Simulation summary

Nb4Co8Al3Si (Pm-3m) by r2SCAN → density 7.63 g/cm^3, energy above the convex hull of competing phases 17 meV per atom, cohesive energy of the solid 5.39 eV atom⁻¹, total density of states (TDOS) at EF 0.13 per eV per atom